Within DFT-LDA, a neutral nitrogen interstitial in Hg4Ni (Im-3m, #229) (25-site supercell) is found to have a density of states N(E) averaged over approximately EF ± 0.4 eV of 0.348 states/eV per atom.
Within rVV10, an arsenic dopant on a tellurium site (site 2 of 3) in Ti2Zr2Se5Te3 (P1, #1) (1 out of 9) is found to have a density of states N(E) averaged over approximately EF ± 0.4 eV of 0.351 states/eV per atom.
Within mBEEF, a neutral Sr vacancy in Sr4YSe5 (I4/m) (30-atom cell) is found to have a density of states N(E) averaged over approximately EF ± 0.4 eV of 0.192 states/eV per atom.
Within MGGAC, Co6BSiGe (P-6, #174) is found to have a density of states N(E) averaged over approximately EF ± 0.4 eV of 0.652 states/eV per atom, a spin polarization near the Fermi level of -64.34 % and a maximum site-projected spin moment of 1.350 μ_B.
Within DFT (PBEsol), a gold dopant on a magnesium site (14-fold site) in Al2Mg6Ba (P4/mmm, #123) (Au doping level: 8.33%) is found to have a density of states N(E) averaged over approximately EF ± 0.4 eV of 0.460 states/eV per atom.
A palladium dopant on a silver site (site 1 of 3) in SnAg4Sr2Ge3 (C222, #21) (1 out of 12) was studied in DFT (PBEsol), where its density of states N(E) averaged over approximately EF ± 0.4 eV equals 0.422 states/eV per atom.
Within MS1, Pd7Ir (Fm-3m, #225) is found to have a density of states N(E) averaged over approximately EF ± 0.4 eV of 1.510 states/eV per atom.
Within MVS, an iron dopant on a chromium site in beta-Cr2N (P-31m, #162) (Fe doping level: 5.56%) is found to have a density of states N(E) averaged over approximately EF ± 0.4 eV of 0.986 states/eV per atom, a spin polarization near the Fermi level of 1.15 %, a net spin magnetization integrated over the cell of 6.206 μ_B and a maximum site-projected spin moment of 2.678 μ_B.